DFT-PBEsol predicts that intermetallic MgGa$_2$ (#55) (r2SCAN structure, axes c < a < b) has an average carrier speed at the Fermi level of 8.11 ×10⁵ m/s. PBEsol on rescaled r²SCAN geometries (VASP) predicts that B substituting for C at the (0001) triple Shockley-type stacking fault, (5,3) in Zhdanov notation, in SiC (carborundum) (#186) (4H polytype, Zhdanov numbers counted towards the Si face, charge -1) (remark: not checked against measurements; uncertain by about 0.01 eV from the potential step across the fault) has an energy change on moving the guest from a bulk cubic site on its lower-energy side of the polar fault to the site nearest the fault plane (negative if bound) of 0.070 eV. r²SCAN + spin-orbit coupling + Boltzmann transport with a constant mean free path gives intermetallic SrMg$_2$Pd (#63) (r2SCAN structure, axes a < c < b) (remark: not checked against measurements) a transverse orbital magnetoresistance Δρ/ρ at Bλ = 100 T nm (averaged over three axes) of 3.4 %, a transverse orbital magnetoresistance Δρ/ρ at Bλ = 1000 T nm (averaged over three axes) of 69 %, an orbital Δρ$_∥$/ρ$_0$ averaged over three axes at Bℓ = 100 T·nm of 1.2 % and an orbital Δρ$_∥$/ρ$_0$ averaged over three axes at Bℓ = 1000 T·nm of 18 %. PBEsol ΔSCF on r²SCAN+rVV10 geometries gives a C atom (bonded to H and 2 C, and to Ru of the surface; one of 5 alike) of intact adsorbed benzaldehyde on bare Ru(0001) (coverage 0.99 per nm²) (remark: not checked against measurements) a core-level C 1s binding-energy shift (relative to C bonded to H and 2 C in gaseous benzaldehyde, 1.39 and 1.39 Å from its heavy neighbours, after adding the adsorbate-free surface's work function) of -1.29 eV. r²SCAN-D4//ωB97X-D3(BJ) predicts that the gas-phase dissociative ionization e⁻ + HfCpF2 → HfCpF⁺ + F + 2 e⁻ (remark: not checked against measurements) has a thermochemical threshold at 0 K of 13.31 eV. HSE06 ΔSCF on r²SCAN geometries predicts that the point defect Y$_{In}$ in c-indium sesquioxide (charge 0, on the In site with 6 O at 2.13 to 2.23 Å, atom: O with 3 In at 2.16 to 2.24 Å and 1 Y at 2.20 Å, 2.2 Å from the defect) (remark: such values missed their lab check) has a binding-energy shift of the O 1s photoemission peak from its position in the defect-free material of -0.09 eV. BEEF-vdW on rev-vdW-DF2 geometries predicts that an ordered monolayer of the alkyne C6H10 (R-C≡CH → RCC* + ½ H2, R = butyl) on pristine (110) facet of W (4.72 molecules per nm², 1 per cell) (remark: this kind of calculation missed its lab check; such changes were mostly too negative) has an overlayer-induced change in work function ΔW of -1.05 eV. r²SCAN + Landauer transport gives the asymmetric 48.6° grain boundary (2 -5 0)/(-14 -1 8) (Σ87) in CsCl-type NiAl (remark: this method missed its lab check on pure metals' clean boundaries) a specific resistance (resistance × area) of 0.714 fΩ m², a 1 − T̄ for electrons incident from the (2 $\bar{5}$ 0) grain (T̄ = mean transmission probability) of 41.6 %, a 1 − T̄ for electrons incident from the ($\bar{1}$4 $\bar{1}$ 8) grain (T̄ = mean transmission probability) of 42.4 % and a Landauer conductance divided by cross-sectional area of 0.5880 ×10¹⁵ S/m². DD-PBE0 predicts that O interstitial in low-density amorphous InGaZnO$_4$ (5.53 g/cm³) (remark: a learned potential made the glass; not checked against measurements, and a related check on crystals missed) has a site-to-site standard deviation of the 0/-2 thermodynamic transition level of 0.27 eV and a standard deviation σ of the site-resolved (0/-2) charge-state transition levels referenced to the valence-band maximum of 0.33 eV. ωB97X-D3(BJ) predicts that the first-order saddle point along the gas-phase abstraction path from WOF$_4$ + CH$_3$ to WOF$_3$ + CH$_3$F (doublet path) has a breaking W–F bond length of 1.94 angstrom, a W–F Mayer BO (bond being broken) of 0.69, an interatomic distance R(C-F) of the incipient bond of 1.92 angstrom and a C–F Mayer bond order (forming bond) of 0.26. DFT (LDA) predicts that wurtzite Al$_{0.67}$Sc$_{0.33}$N co-doped with Ca (2.08% of cation sites) and Ti (2.08% of cation sites) (stress-free, one quasi-random Al30Sc16TiCaN48 cell) (remark: the same calculation in r2SCAN+rVV10 missed its lab check) has a basal-plane high-frequency permittivity ε$_∞$,11, 3 ∥ c of 5.49 and an ε∞ (E ∥ c) of 5.82. r²SCAN+rVV10 predicts that single Ti atom on unsupported 1H-phase WS$_2$ monolayer with a W vacancy and three of the S atoms bonded to it also missing, cut from the upper face (at the transition state for passing through) has an out-of-plane position relative to the sheet centre plane of -0.17 angstrom, a Bader partial charge of titanium of 1.47 e, a site-projected moment of Ti (Hirshfeld scheme) of 0.15 μ_B, a spin moment of the whole cell (N↑ − N↓) of 0 μ_B, a minimum Ti–S separation of 2.31 angstrom and a minimum Ti–W separation of 2.93 angstrom. ωB97M-V/SMD//B3LYP-D4 predicts that the aqueous Si-Si cleavage reaction between HF and the Si(SiH$_3$)$_2$(OH)-SiH$_3$ cluster model of silicon (2 further explicit waters, etchant at 1 mol/L, associative path) (remark: this method missed its lab check; the change with temperature is unreliable) has a maximum Gibbs energy rise from the reactants or any minimum to a later transition state at 80 °C of 116.0 kJ mol⁻¹ and a log10 of the Eyring rate constant per bond (s⁻¹) at 80 °C and 1 M etchant of -4.3. DFT-r2SCAN predicts that V_O near the a-Al$_2$O$_3$/bixbyite-In$_2$O$_3$(001) interface (1.9 Å into the amorphous Al2O3 from interface 1) (remark: one site in one model; shallow levels aren't counted; includes a wider rearrangement of the stack; a lower structure may be missing) has an energetically favored defect charge across the full bandgap of bixbyite In$_2$O$_3$ of 2 e. r²SCAN+rVV10 predicts that a (10$\bar{1}$0) slab in vacuum with 6 cation layers cleaved from bulk wurtzite AlN (space group P6_3mc) (2×1 cell, with 1 H2O taken up on each face per 31 Å² cell) (remark: not checked against measurements) has an average Bader charge on the cations of cation plane 1, counting inwards from the surface (mean of the two sides) of 2.42 e, an average Bader charge on the cations of cation plane 2, counting inwards from the surface (mean of the two sides) of 2.41 e and an average Bader charge on the cations of cation plane 3, counting inwards from the surface (mean of the two sides) of 2.42 e. RPBE//r²SCAN+rVV10 predicts that the etch step *NbF2 + *F → NbF3(g) (the Nb is an adatom, and takes F from the terrace) on Nb(110) with 3.3 F per nm² on its terrace (1.23 nm² cell) (remark: not checked against measurements) has a ΔE to the adsorbed final state, prior to desorption of 0.47 eV. DFT-HSE06 predicts that the point defect C$_{O}$ in alpha-aluminium oxide (charge +1, spin 1/2, about C1 symmetry, nucleus: O with 1 C at 1.56 Å and 3 Al at 1.86 to 2.06 Å, 1.56 Å from the atom with the most spin) (remark: this charge is never the stable one) has a ¹⁷O isotropic hyperfine coupling constant of -2.73 MHz, an electron–nuclear dipolar coupling constant T for ¹⁷O (A∥ = A$_{iso}$ + 2T) of -6.52 MHz, a nuclear quadrupole coupling constant of ¹⁷O of -8.49 MHz, an EFG asymmetry parameter η of 0.37, a Voronoi spin population of the atom of 0.027 electrons and a spin-up minus spin-down p occupation in the atom's PAW sphere of 0.014 electrons. r²SCAN with semicore states predicts that an O atom (bonded to 1 In and 3 Zn at 1.99 to 2.04 Å) in amorphous oxide with a metal composition of In:Ga:Zn = 4:2:3 (defect-free, quenched sample 4) (remark: such values missed their lab check; a learned potential made the glass) has a ¹⁷O QCC (C_Q) of -3.77 MHz. DFT-r2SCAN predicts that an O atom (bonded to 2 In and 2 Zn at 1.95 to 2.31 Å) in non-crystalline In-Zn oxide of metal composition In:Zn = 1:2 (defect-free, quenched sample 1) (remark: such values missed their lab check; a learned potential made the glass; the sign means little, as η is near 1) has a ¹⁷O QCC (C_Q) of 2.37 MHz and an EFG asymmetry parameter η of 0.96. rev-vdW-DF2 gives HMe-amd adsorbed on Al-terminated θ-CuAl2(001) (HMe-amd: N,N'-dimethylacetamidine) a change in zero-point energy upon adsorption of 0.06 eV, a net atoms-in-molecules (AIM) charge of the adsorbate of -1.67 e, an adsorbate-induced work function change, one adsorbate per 1.46 nm² of -0.74 eV and a highest adsorbate normal-mode frequency (harmonic approximation) of 3282 cm^-1. r²SCAN+rVV10 predicts that a capacitor at V = 0 (film: wurtzite GaN (0001), both electrodes: IrO$_2$ (101) with O termination) (8 cation planes thick, rutile IrO2 strained to fit the film, single domain) (remark: not checked against measurements) has an algebraically smaller principal strain of the electrode made commensurate with the film (compression negative) of -5.6 % and a maximum principal strain of the electrode matched to the film (tensile positive) of 0.1 %. HSE06-D3(BJ)//r²SCAN+rVV10 gives the etch reaction LaF3(s) + 3 H2(g) → LaH3(g) + 3 HF(g) of crystalline LaF$_3$ (P-3c1) (remark: only r2SCAN+rVV10 has a lab check's verdict) an overall energy of reaction per atom etched of 11.53 eV. optB88-vdW//rev-vdW-DF2 gives the dissociation of adsorbed SiClI into adsorbed SiCl and adsorbed I on the Ru/Si-terminated (110) surface of CsCl-type RuSi (remark: the same calculation in rev-vdW-DF2 missed its lab check) an E$_{TS}$ − E$_{IS}$, with the adsorbed reactant as initial state of 0.07 eV. DFT-PBEsol predicts that CaTiO$_3$ (perovskite) ((001) film at -3% biaxial strain, space group Pm) (remark: not checked against measurements) has a lowest Γ-point optical phonon frequency (20-atom cell, no LO-TO splitting) of 122 cm^-1 and a highest Γ-point optical phonon frequency (20-atom cell, without LO-TO splitting) of 836 cm^-1. ωB97M-V//ωB97X-D3(BJ) gives the gas-phase dissociation CuH(dmap)⁻ → Cu(dmap)⁻ + H (dmap: 1-dimethylamino-2-propoxo) (remark: not checked against measurements) a dissociation energy at 0 K of 3.67 eV. transition-state theory on ωB97M-V//r²SCAN+rVV10 predicts that the reaction O-H* + HfCp2Me2 → O-Hf(C5H5)2Me* + CH4 (HfCp2Me2 = bis(cyclopentadienyl)dimethylhafnium) on methylated amorphous SiO$_2$ with 2.8 Si-CH$_3$/nm² and 1.4 OH/nm² (model of SiOCH) (1.45 nm² cell, gas at 10 Pa) (remark: r2SCAN+rVV10 missed its lab check on sticking probabilities; one patch of a glass that a learned potential made; the slab may have a lower form) has a log10 of the net rate per site in s⁻¹ at 150 °C, for this reaction in the absence of competing ones of 0.8, a log10 of the net rate per site in s⁻¹ at 250 °C, for this reaction in the absence of competing ones of 0.1, a log10 of the net rate per site in s⁻¹ at 350 °C, for this reaction in the absence of competing ones of -0.4 and a log10 of the net rate per site in s⁻¹ at 450 °C, for this reaction in the absence of competing ones of -0.7. ωB97M-V/SMD//B3LYP-D4 predicts that the wet-etch step in which liquid water breaks the Si-C bond of Si(OH)$_3$-CH$_2$SiH$_3$ (cluster model for SiC or SiCO) (3 further explicit waters, in pure water, associative path) (remark: this method missed its lab check) has a ΔE$_{el}$(separated reactants → reactant complex) of -42.8 kJ mol⁻¹, an electronic energy of TS1 (Si–O bond formation and 2 H transfers) relative to the separated reactants of 49.7 kJ mol⁻¹, an electronic energy of the intermediate (IM, adduct) relative to the separated-reactant asymptote of 44.5 kJ mol⁻¹, a ΔE$_{el}$(TS2, Si–C cleavage + 2 H transfers) vs. separated reactants of 130.8 kJ mol⁻¹ and a ΔE$_{elec}$ of the product complex vs. separated reactants of -116.1 kJ mol⁻¹. detailed balance with unit sticking on optB88-vdW//rev-vdW-DF2 gives MoO2I2 adsorbed on Si-terminated Mo3Si(110) (remark: the same calculation in rev-vdW-DF2 missed its lab check on binding energies) a log₁₀ of the desorption rate coefficient in s⁻¹ at 200 °C of -21.4, a log₁₀ of the desorption rate coefficient in s⁻¹ at 300 °C of -14.4 and a log₁₀ of the desorption rate coefficient in s⁻¹ at 400 °C of -9.5. HSE06 on r²SCAN geometries gives an O atom (bonded to 2 In and 1 Zn at 1.90 to 2.15 Å) in non-crystalline In-Zn oxide of metal composition In:Zn = 2:1 (defect-free, quenched sample 2) (remark: such values missed their lab check; a learned potential made the glass) a ¹⁷O QCC (C_Q) of 5.05 MHz. r²SCAN+rVV10//rev-vdW-DF2 gives the reaction SiHN(CH3)2* → N(CH3)2* + SiH* on Ni-terminated δ-Ni2Si(100) (axes b < a < c) (remark: not checked against measurements) a surface reaction energy ΔE, each adsorbate in its own cell of 0.31 eV. HSE06 on r²SCAN+rVV10 geometries predicts that vacancy-compensated Sc-doped Pca2₁ ZrO$_2$, Sc on 18.8% of cation sites and vacancies on 4.69% of O sites (stress-free, one quasi-random Zr26Sc6O61 cell, uniform polarization reversal through the tetragonal structure) (remark: a more distorted form of the stress-free polar phase is lower) has a calculated band gap (at the transition state) of 4.87 eV. PBEsol on HSE06 geometries predicts that the B$_{Si}$–Cr$_{i}$ complex in c-elemental silicon (charge 0, spin 5/2, about C3v symmetry, nucleus: Si with 1 B at 2.07 Å and 3 Si at 2.39 Å, 4.31 Å from the atom with the most spin) has a Voronoi spin population of the atom of 0.020 electrons.